First-principles data

Cu2FeCrO4 (P-3m1) was studied in r2SCAN+U, where its calculated least direct gap equals 0.94 eV.
Within DFT (r2SCAN), ScTi2SnC (P4/mmm) is found to have a states at the Fermi level per eV per atom of its element (Sc 3d) of 0.51, a states at the Fermi level per eV per atom of its element (Ti 3d) of 1.09, a states at the Fermi level per eV per atom of its element (Sn 5s) of 0.007, a states at the Fermi level per eV per atom of its element (Sn 5p) of 0.062 and a states at the Fermi level per eV per atom of its element (C 2p) of 0.062.
Th4Si3S (I4/mmm) was studied in DFT (r2SCAN), where its interband ε2 (0.5 eV) equals 42, its interband ε2 (0.75 eV) equals 12, its interband ε2 (1 eV) equals 8.3, its interband ε2 (1.25 eV) equals 9.6, its interband ε2 (1.5 eV) equals 14 and its interband ε2 (2 eV) equals 15.
Within DFT (r2SCAN), Mg8PdGa2 (C2/m) is found to have an elastic constant (C44) of 38.7 GPa, an elastic constant (C55) of 18.2 GPa, an elastic constant (C66) of 24.4 GPa, an elastic constant (C15) of -10.0 GPa, an elastic constant (C25) of 0.2 GPa and an elastic constant (C35) of 8.7 GPa.
Ge7Si25 (P1) was studied in hybrid DFT (HSE06), where its calculated least direct gap equals 1.18 eV and its calculated band gap with spin-orbit coupling equals 1.03 eV.
Within hybrid DFT (HSE06), HgGeTe (P3m1) is found to have a calculated band gap of 0.00 eV.
Within r2SCAN+rVV10, Y2As (Pnma) is found to have a unscreened plasma energy of free electrons of 2.24 eV, a lowest plasmon of 14.90 eV, a sunlight absorbed by an opaque piece of 55 %, a daylight through a 10 nm film of 43 %, a width of hyperbolic range of 0.00 eV and a mean interband ε2 from 800 to 2500 nm of 23.
Rb3NaV2O7 (C2/m) was studied in r2SCAN with spin–orbit coupling, where its valence spin splitting equals 0.00 meV, its valence spin splitting coefficient α equals 0.00 eV Å, its conduction spin splitting equals 0.00 meV and its conduction spin splitting coefficient α equals 0.00 eV Å.
Within r2SCAN+rVV10, KHg2AlS4 (I222) is found to have an energy above hull of 33 meV/atom, a cohesive energy of 3.16 eV/atom, a density of 4.91 g/cm³ and a formation energy with spin-orbit coupling of -0.860 eV/atom.
Within r2SCAN+rVV10, Zr5As2Te4 (R-3m) is found to have a reflectance (450 nm) of 45 %, a reflectance (550 nm) of 46 %, a reflectance (633 nm) of 51 % and a reflectance (650 nm) of 51 %.
Y6IrAs2 (P-62m) was studied in r2SCAN+rVV10, where its calculated band gap equals 0.00 eV.
Within DFT (r2SCAN), CuAgAu6 (P4/mmm) is found to have a bulk modulus of 147 GPa.